Computed values

gaseous PHMe2, name: dimethylphosphine by G0W0@ωB97X-D3(BJ)//ωB97X-D3(BJ) -> binding energy of occupied level 1 counted down from the HOMO, degenerate levels counted once 9.2 eV, binding energy of occupied level 2 counted down from the HOMO, degenerate levels counted once 12.0 eV, binding energy of occupied level 3 counted down from the HOMO, degenerate levels counted once 12.3 eV, binding energy of occupied level 4 counted down from the HOMO, degenerate levels counted once 14.3 eV, binding energy of occupied level 5 counted down from the HOMO, degenerate levels counted once 15.1 eV, binding energy of occupied level 6 counted down from the HOMO, degenerate levels counted once 18.5 eV
gaseous SnCl2(NCMe), name: (acetonitrile)dichlorotin by G0W0@ωB97X-D3(BJ)//ωB97X-D3(BJ) -> binding energy of occupied level 1 counted down from the HOMO, degenerate levels counted once 9.6 eV
gaseous GeH3Br, name: bromogermane by G0W0@ωB97X-D3(BJ)//ωB97X-D3(BJ) -> binding energy of occupied level 1 counted down from the HOMO, degenerate levels counted once 10.7 eV, binding energy of occupied level 2 counted down from the HOMO, degenerate levels counted once 12.5 eV, binding energy of occupied level 3 counted down from the HOMO, degenerate levels counted once 13.3 eV, binding energy of occupied level 4 counted down from the HOMO, degenerate levels counted once 19.0 eV
gaseous SiClBr2, name: dibromochlorosilyl radical by G0W0@ωB97X-D3(BJ)//ωB97X-D3(BJ) (remark: not checked against measurements) -> binding energy of occupied level 1 counted down from the HOMO, degenerate levels counted once 9.1 eV, binding energy of occupied level 2 counted down from the HOMO, degenerate levels counted once 11.1 eV, binding energy of occupied level 3 counted down from the HOMO, degenerate levels counted once 11.3 eV, binding energy of occupied level 4 counted down from the HOMO, degenerate levels counted once 11.6 eV, binding energy of occupied level 5 counted down from the HOMO, degenerate levels counted once 11.9 eV, binding energy of occupied level 6 counted down from the HOMO, degenerate levels counted once 12.2 eV
gaseous Ge(hmds)(OH), name: (bis(trimethylsilyl)amido)(hydroxo)germanium by G0W0@ωB97X-D3(BJ)//ωB97X-D3(BJ) -> binding energy of occupied level 1 counted down from the HOMO, degenerate levels counted once 9.0 eV, binding energy of occupied level 2 counted down from the HOMO, degenerate levels counted once 9.3 eV, binding energy of occupied level 3 counted down from the HOMO, degenerate levels counted once 10.5 eV, binding energy of occupied level 4 counted down from the HOMO, degenerate levels counted once 10.7 eV, binding energy of occupied level 5 counted down from the HOMO, degenerate levels counted once 11.4 eV, binding energy of occupied level 6 counted down from the HOMO, degenerate levels counted once 11.7 eV
gaseous InHMe, name: hydrido(methyl)indium by G0W0@ωB97X-D3(BJ)//ωB97X-D3(BJ) (remark: not checked against measurements) -> binding energy of occupied level 1 counted down from the HOMO, degenerate levels counted once 7.3 eV, binding energy of occupied level 2 counted down from the HOMO, degenerate levels counted once 9.5 eV, binding energy of occupied level 3 counted down from the HOMO, degenerate levels counted once 10.2 eV, binding energy of occupied level 4 counted down from the HOMO, degenerate levels counted once 12.8 eV, binding energy of occupied level 5 counted down from the HOMO, degenerate levels counted once 13.6 eV, binding energy of occupied level 6 counted down from the HOMO, degenerate levels counted once 13.9 eV
gaseous (CF3)2CO, name: hexafluoroacetone by G0W0@ωB97X-D3(BJ)//ωB97X-D3(BJ) -> binding energy of occupied level 1 counted down from the HOMO, degenerate levels counted once 12.2 eV, binding energy of occupied level 2 counted down from the HOMO, degenerate levels counted once 16.0 eV, binding energy of occupied level 3 counted down from the HOMO, degenerate levels counted once 16.2 eV, binding energy of occupied level 4 counted down from the HOMO, degenerate levels counted once 16.3 eV, binding energy of occupied level 5 counted down from the HOMO, degenerate levels counted once 16.7 eV, binding energy of occupied level 6 counted down from the HOMO, degenerate levels counted once 17.0 eV
gaseous BH3, name: borane by G0W0@ωB97X-D3(BJ)//ωB97X-D3(BJ) -> binding energy of occupied level 1 counted down from the HOMO, degenerate levels counted once 13.4 eV, binding energy of occupied level 2 counted down from the HOMO, degenerate levels counted once 18.3 eV
gaseous Al(iPr), name: isopropylaluminium by G0W0@ωB97X-D3(BJ)//ωB97X-D3(BJ) -> binding energy of occupied level 1 counted down from the HOMO, degenerate levels counted once 7.6 eV
gaseous AsCl2(OEt), name: dichloro(ethoxy)arsine by G0W0@ωB97X-D3(BJ)//ωB97X-D3(BJ) -> binding energy of occupied level 1 counted down from the HOMO, degenerate levels counted once 10.7 eV, binding energy of occupied level 2 counted down from the HOMO, degenerate levels counted once 11.3 eV, binding energy of occupied level 3 counted down from the HOMO, degenerate levels counted once 11.5 eV, binding energy of occupied level 4 counted down from the HOMO, degenerate levels counted once 11.8 eV, binding energy of occupied level 5 counted down from the HOMO, degenerate levels counted once 11.8 eV, binding energy of occupied level 6 counted down from the HOMO, degenerate levels counted once 12.6 eV
gaseous PtMe2(PMe3), name: dimethyl(trimethylphosphine)platinum by G0W0@ωB97X-D3(BJ)//ωB97X-D3(BJ) (remark: not checked against measurements) -> binding energy of occupied level 1 counted down from the HOMO, degenerate levels counted once 7.7 eV, binding energy of occupied level 2 counted down from the HOMO, degenerate levels counted once 8.3 eV, binding energy of occupied level 3 counted down from the HOMO, degenerate levels counted once 8.3 eV, binding energy of occupied level 4 counted down from the HOMO, degenerate levels counted once 8.8 eV, binding energy of occupied level 5 counted down from the HOMO, degenerate levels counted once 11.2 eV, binding energy of occupied level 6 counted down from the HOMO, degenerate levels counted once 12.0 eV
gaseous PbF2, name: lead difluoride by G0W0@ωB97X-D3(BJ)//ωB97X-D3(BJ) -> binding energy of occupied level 1 counted down from the HOMO, degenerate levels counted once 11.7 eV
gaseous CF3CH2OH, name: 2,2,2-trifluoroethanol by G0W0@ωB97X-D3(BJ)//ωB97X-D3(BJ) -> binding energy of occupied level 1 counted down from the HOMO, degenerate levels counted once 12.0 eV, binding energy of occupied level 2 counted down from the HOMO, degenerate levels counted once 13.6 eV, binding energy of occupied level 3 counted down from the HOMO, degenerate levels counted once 15.3 eV, binding energy of occupied level 4 counted down from the HOMO, degenerate levels counted once 15.4 eV, binding energy of occupied level 5 counted down from the HOMO, degenerate levels counted once 15.7 eV, binding energy of occupied level 6 counted down from the HOMO, degenerate levels counted once 16.0 eV
gaseous SiS2, name: silicon disulfide by G0W0@ωB97X-D3(BJ)//ωB97X-D3(BJ) -> binding energy of occupied level 1 counted down from the HOMO, degenerate levels counted once 10.4 eV, binding energy of occupied level 2 counted down from the HOMO, degenerate levels counted once 11.7 eV, binding energy of occupied level 3 counted down from the HOMO, degenerate levels counted once 12.8 eV, binding energy of occupied level 4 counted down from the HOMO, degenerate levels counted once 15.3 eV
gaseous AlH2(NH2), name: amidodihydridoaluminium by G0W0@ωB97X-D3(BJ)//ωB97X-D3(BJ) -> binding energy of occupied level 1 counted down from the HOMO, degenerate levels counted once 10.2 eV
gaseous Al(O)H, name: hydridooxoaluminium by G0W0@ωB97X-D3(BJ)//ωB97X-D3(BJ) -> binding energy of occupied level 1 counted down from the HOMO, degenerate levels counted once 10.1 eV
gaseous HfCl3(OPh), name: trichloro(phenoxo)hafnium by G0W0@ωB97X-D3(BJ)//ωB97X-D3(BJ) (remark: not checked against measurements) -> binding energy of occupied level 1 counted down from the HOMO, degenerate levels counted once 9.0 eV, binding energy of occupied level 2 counted down from the HOMO, degenerate levels counted once 9.6 eV, binding energy of occupied level 3 counted down from the HOMO, degenerate levels counted once 11.7 eV, binding energy of occupied level 4 counted down from the HOMO, degenerate levels counted once 11.9 eV, binding energy of occupied level 5 counted down from the HOMO, degenerate levels counted once 12.3 eV, binding energy of occupied level 6 counted down from the HOMO, degenerate levels counted once 12.5 eV
gaseous RhH(CO)3, name: tricarbonylhydridorhodium by G0W0@ωB97X-D3(BJ)//ωB97X-D3(BJ) (remark: not checked against measurements) -> binding energy of occupied level 1 counted down from the HOMO, degenerate levels counted once 8.4 eV, binding energy of occupied level 2 counted down from the HOMO, degenerate levels counted once 9.3 eV, binding energy of occupied level 3 counted down from the HOMO, degenerate levels counted once 9.6 eV, binding energy of occupied level 4 counted down from the HOMO, degenerate levels counted once 10.4 eV, binding energy of occupied level 5 counted down from the HOMO, degenerate levels counted once 11.0 eV, binding energy of occupied level 6 counted down from the HOMO, degenerate levels counted once 14.8 eV
gaseous WOI, name: iodooxotungsten by G0W0@ωB97X-D3(BJ)//ωB97X-D3(BJ) (remark: not checked against measurements) -> binding energy of occupied level 1 counted down from the HOMO, degenerate levels counted once 8.7 eV, binding energy of occupied level 2 counted down from the HOMO, degenerate levels counted once 9.2 eV, binding energy of occupied level 3 counted down from the HOMO, degenerate levels counted once 9.5 eV, binding energy of occupied level 4 counted down from the HOMO, degenerate levels counted once 10.4 eV, binding energy of occupied level 5 counted down from the HOMO, degenerate levels counted once 10.5 eV, binding energy of occupied level 6 counted down from the HOMO, degenerate levels counted once 10.8 eV
gaseous Ti(SH)4, name: tetrakis(sulfanyl)titanium by G0W0@ωB97X-D3(BJ)//ωB97X-D3(BJ) (remark: not checked against measurements) -> binding energy of occupied level 1 counted down from the HOMO, degenerate levels counted once 10.0 eV, binding energy of occupied level 2 counted down from the HOMO, degenerate levels counted once 10.3 eV, binding energy of occupied level 3 counted down from the HOMO, degenerate levels counted once 10.8 eV, binding energy of occupied level 4 counted down from the HOMO, degenerate levels counted once 11.1 eV, binding energy of occupied level 5 counted down from the HOMO, degenerate levels counted once 11.8 eV, binding energy of occupied level 6 counted down from the HOMO, degenerate levels counted once 14.2 eV
gaseous AlH2(OH2), name: aquadihydridoaluminium by G0W0@ωB97X-D3(BJ)//ωB97X-D3(BJ) (remark: not checked against measurements) -> binding energy of occupied level 1 counted down from the HOMO, degenerate levels counted once 6.9 eV, binding energy of occupied level 2 counted down from the HOMO, degenerate levels counted once 10.4 eV, binding energy of occupied level 3 counted down from the HOMO, degenerate levels counted once 10.7 eV, binding energy of occupied level 4 counted down from the HOMO, degenerate levels counted once 12.3 eV, binding energy of occupied level 5 counted down from the HOMO, degenerate levels counted once 12.8 eV, binding energy of occupied level 6 counted down from the HOMO, degenerate levels counted once 15.6 eV
gaseous Mo(CF3)F5, name: pentafluoro(trifluoromethyl)molybdenum by G0W0@ωB97X-D3(BJ)//ωB97X-D3(BJ) (remark: not checked against measurements) -> binding energy of occupied level 1 counted down from the HOMO, degenerate levels counted once 12.3 eV, binding energy of occupied level 2 counted down from the HOMO, degenerate levels counted once 14.9 eV, binding energy of occupied level 3 counted down from the HOMO, degenerate levels counted once 15.3 eV, binding energy of occupied level 4 counted down from the HOMO, degenerate levels counted once 15.8 eV, binding energy of occupied level 5 counted down from the HOMO, degenerate levels counted once 16.4 eV, binding energy of occupied level 6 counted down from the HOMO, degenerate levels counted once 16.6 eV
gaseous GeCl3(OiPr), name: trichloro(isopropoxy)germane by G0W0@ωB97X-D3(BJ)//ωB97X-D3(BJ) -> binding energy of occupied level 1 counted down from the HOMO, degenerate levels counted once 11.1 eV, binding energy of occupied level 2 counted down from the HOMO, degenerate levels counted once 11.8 eV, binding energy of occupied level 3 counted down from the HOMO, degenerate levels counted once 12.2 eV, binding energy of occupied level 4 counted down from the HOMO, degenerate levels counted once 12.7 eV, binding energy of occupied level 5 counted down from the HOMO, degenerate levels counted once 12.8 eV, binding energy of occupied level 6 counted down from the HOMO, degenerate levels counted once 13.2 eV
gaseous Ge2H4, name: digermene by G0W0@ωB97X-D3(BJ)//ωB97X-D3(BJ) -> binding energy of occupied level 1 counted down from the HOMO, degenerate levels counted once 8.1 eV, binding energy of occupied level 2 counted down from the HOMO, degenerate levels counted once 11.3 eV, binding energy of occupied level 3 counted down from the HOMO, degenerate levels counted once 12.1 eV, binding energy of occupied level 4 counted down from the HOMO, degenerate levels counted once 12.8 eV, binding energy of occupied level 5 counted down from the HOMO, degenerate levels counted once 16.6 eV, binding energy of occupied level 6 counted down from the HOMO, degenerate levels counted once 18.9 eV
gaseous SnH2(NMe2)2, name: bis(dimethylamido)dihydridotin by G0W0@ωB97X-D3(BJ)//ωB97X-D3(BJ) -> binding energy of occupied level 1 counted down from the HOMO, degenerate levels counted once 8.2 eV
gaseous Ge(NHMe)4, name: tetrakis(methylamino)germane by G0W0@ωB97X-D3(BJ)//ωB97X-D3(BJ) -> binding energy of occupied level 1 counted down from the HOMO, degenerate levels counted once 8.6 eV, binding energy of occupied level 2 counted down from the HOMO, degenerate levels counted once 9.1 eV, binding energy of occupied level 3 counted down from the HOMO, degenerate levels counted once 10.0 eV, binding energy of occupied level 4 counted down from the HOMO, degenerate levels counted once 11.6 eV, binding energy of occupied level 5 counted down from the HOMO, degenerate levels counted once 12.3 eV, binding energy of occupied level 6 counted down from the HOMO, degenerate levels counted once 13.5 eV
gaseous Cu(Me-amd)2, name: bis(N,N'-dimethylacetamidinato)copper by G0W0@ωB97X-D3(BJ)//ωB97X-D3(BJ) (remark: not checked against measurements) -> binding energy of occupied level 1 counted down from the HOMO, degenerate levels counted once 7.2 eV, binding energy of occupied level 2 counted down from the HOMO, degenerate levels counted once 7.4 eV, binding energy of occupied level 3 counted down from the HOMO, degenerate levels counted once 7.4 eV, binding energy of occupied level 4 counted down from the HOMO, degenerate levels counted once 7.9 eV, binding energy of occupied level 5 counted down from the HOMO, degenerate levels counted once 9.3 eV, binding energy of occupied level 6 counted down from the HOMO, degenerate levels counted once 9.6 eV
gaseous BiBr, name: bismuth monobromide by G0W0@ωB97X-D3(BJ)//ωB97X-D3(BJ) (remark: not checked against measurements) -> binding energy of occupied level 1 counted down from the HOMO, degenerate levels counted once 8.4 eV, binding energy of occupied level 2 counted down from the HOMO, degenerate levels counted once 10.6 eV, binding energy of occupied level 3 counted down from the HOMO, degenerate levels counted once 11.1 eV, binding energy of occupied level 4 counted down from the HOMO, degenerate levels counted once 11.6 eV, binding energy of occupied level 5 counted down from the HOMO, degenerate levels counted once 17.3 eV, binding energy of occupied level 6 counted down from the HOMO, degenerate levels counted once 19.1 eV
gaseous MoCpH(CO)3, name: tricarbonyl(cyclopentadienyl)hydridomolybdenum by G0W0@ωB97X-D3(BJ)//ωB97X-D3(BJ) (remark: not checked against measurements) -> binding energy of occupied level 1 counted down from the HOMO, degenerate levels counted once 7.9 eV, binding energy of occupied level 2 counted down from the HOMO, degenerate levels counted once 9.9 eV, binding energy of occupied level 3 counted down from the HOMO, degenerate levels counted once 10.8 eV, binding energy of occupied level 4 counted down from the HOMO, degenerate levels counted once 13.4 eV, binding energy of occupied level 5 counted down from the HOMO, degenerate levels counted once 13.8 eV, binding energy of occupied level 6 counted down from the HOMO, degenerate levels counted once 14.1 eV
gaseous TaF4(NCO), name: tetrafluoro(isocyanato)tantalum by G0W0@ωB97X-D3(BJ)//ωB97X-D3(BJ) (remark: not checked against measurements) -> binding energy of occupied level 1 counted down from the HOMO, degenerate levels counted once 12.6 eV, binding energy of occupied level 2 counted down from the HOMO, degenerate levels counted once 14.8 eV, binding energy of occupied level 3 counted down from the HOMO, degenerate levels counted once 15.2 eV, binding energy of occupied level 4 counted down from the HOMO, degenerate levels counted once 15.5 eV, binding energy of occupied level 5 counted down from the HOMO, degenerate levels counted once 16.1 eV, binding energy of occupied level 6 counted down from the HOMO, degenerate levels counted once 16.8 eV
gaseous Cr(CO)4(CNMe), name: tetracarbonyl(methyl isocyanide)chromium by G0W0@ωB97X-D3(BJ)//ωB97X-D3(BJ) (remark: not checked against measurements) -> binding energy of occupied level 1 counted down from the HOMO, degenerate levels counted once 7.1 eV, binding energy of occupied level 2 counted down from the HOMO, degenerate levels counted once 7.3 eV, binding energy of occupied level 3 counted down from the HOMO, degenerate levels counted once 12.9 eV, binding energy of occupied level 4 counted down from the HOMO, degenerate levels counted once 13.1 eV, binding energy of occupied level 5 counted down from the HOMO, degenerate levels counted once 13.1 eV, binding energy of occupied level 6 counted down from the HOMO, degenerate levels counted once 13.5 eV
gaseous RuH2Cl2, name: dichlorodihydridoruthenium by G0W0@ωB97X-D3(BJ)//ωB97X-D3(BJ) (remark: not checked against measurements) -> binding energy of occupied level 1 counted down from the HOMO, degenerate levels counted once 10.3 eV, binding energy of occupied level 2 counted down from the HOMO, degenerate levels counted once 10.3 eV, binding energy of occupied level 3 counted down from the HOMO, degenerate levels counted once 11.2 eV, binding energy of occupied level 4 counted down from the HOMO, degenerate levels counted once 11.7 eV, binding energy of occupied level 5 counted down from the HOMO, degenerate levels counted once 11.7 eV, binding energy of occupied level 6 counted down from the HOMO, degenerate levels counted once 12.4 eV